First-principles data

reaction Rh(C2H4)2(Cp)* → Rh(C2H4)2* + (Cp)* on Rh(111) precovered with 3.8 NH per nm², lateral cell area: 1.57 nm²
functional: RPBE//rev-vdW-DF2
remark: any barrier to entering the layer is left out; only an estimate, as no saddle converged
ETS relative to the gas-phase reactant: 1.85 eV

N2H4(ads) → 2 NH2(ads) on Ru(0001) with 11.8 preadsorbed F atoms per nm², lateral cell area: 1.02 nm²
functional: RPBE//rev-vdW-DF2
remark: any barrier to entering the layer is left out
ETS relative to the gas-phase reactant: -0.11 eV

dissociation of adsorbed H2O into adsorbed OH and adsorbed H on the Si-terminated (011) surface of IrSi (b < a < c setting) precovered with 15.3 Si per nm², lateral cell area: 1.57 nm²
functional: RPBE//rev-vdW-DF2
remark: the layer is metastable
ETS relative to the gas-phase reactant: 0.11 eV
transition-state destabilisation relative to the clean surface, both energies referenced to the gas (positive = less stable): 0.16 eV

reaction HCl* → Cl* + H* on Al-terminated γ-TiAl(110) precovered with 11.0 Cl per nm², lateral cell area: 1.37 nm²
functional: RPBE//rev-vdW-DF2
remark: the layer has a lower arrangement that the search missed; the surface itself rearranges; counts from the reactant's rearranged layer; the top may be too high, as its layer is in a higher form than the reactant's; may include a further rebuilding of the surface; the layer is metastable
ETS relative to the gas-phase reactant: 3.20 eV
transition-state destabilisation relative to the clean surface, both energies referenced to the gas (positive = less stable): 3.05 eV

Al(CH3)2Cl* → Al(CH3)2* + Cl* on I-precovered, Al-terminated Al3Ti(110) (6.4 I/nm²), lateral cell area: 1.4 nm²
functional: rev-vdW-DF2
remark: this method missed its lab check on clean surfaces' barriers; the layer has a lower arrangement that the search missed; the saddle has no imaginary mode on a rigid slab; the surface itself rearranges; counts from the reactant's rearranged layer; the top may be too high, as its layer is in a higher form than the reactant's
ETS relative to the gas-phase reactant: 0.24 eV

reaction Mo(PhEt)2* → Mo(PhEt)* + PhEt* on Mo(321) precovered with 5.4 CO per nm², 1.67 nm² cell, PhEt: ethylbenzene
functional: rev-vdW-DF2
remark: this method missed its lab check on clean surfaces' barriers
ETS relative to the gas-phase reactant: -3.79 eV
transition-state destabilisation relative to the clean surface, both energies referenced to the gas (positive = less stable): 1.64 eV

reaction Ni(CH2CHCH2)(Cp)* → Ni(CH2CHCH)(Cp)* + H* on Ni/Si-terminated NiSi(111) precovered with 2.6 H per nm², lateral cell area: 1.16 nm²
functional: r2SCAN+rVV10//rev-vdW-DF2
remark: the same calculation in rev-vdW-DF2 missed its lab check on clean surfaces' barriers; the surface itself rearranges; the layer rearranges into a higher form than its reference, and a lower one may exist
ETS relative to the gas-phase reactant: -0.30 eV
transition-state destabilisation relative to the clean surface, both energies referenced to the gas (positive = less stable): 0.59 eV

the reaction Ir(CH2CHCH2)3* → Ir(CH2CHCH2)2* + CH2CHCH2* on Ir(111) precovered with 5.0 O per nm², 1.61 nm² cell
functional: r2SCAN+rVV10//rev-vdW-DF2
remark: the same calculation in rev-vdW-DF2 missed its lab check on clean surfaces' barriers; any barrier to entering the layer is left out; DFT didn't follow the whole path
ETS relative to the gas-phase reactant: -1.61 eV